DFT results

[DFT-PBE] monoclinic Sc5AlN6 [C2/m, #12], (100) face, 9.4 Å film: ionisation energy = 3.26 eV